Computed values

Calculations on Ba2MgH6 [P-3m1] with DFT (PBEsol) yield a lowest optical phonon at the zone centre (negative if imaginary) of 101.6 cm⁻¹, a mean electronic relative permittivity of 5.193, a long-wavelength refractive index (mean over directions) of 2.279 and a birefringence (extraordinary less ordinary index) of 0.040. Calculations on dicalcium cuprate (Ca$_{2}$CuO$_{3}$) [Immm] (+2% biaxial strain in the (100) plane) with r2SCAN meta-GGA yield a lowest optical phonon at the zone centre (negative if imaginary) of 157.8 cm⁻¹.